DFT results

Task: estimate the r²SCAN result for Cd4SSeTe2 (R3m) (-1% biaxial strain in the (0001) plane) (remark: without LO-TO splitting).
Answer: highest Γ-point phonon frequency 269 cm^-1

Q: What does HSE give for Co2TaB4 (Immm, #71) (remark: without LO-TO splitting)?
A: The highest Γ-point phonon frequency is 837 cm^-1.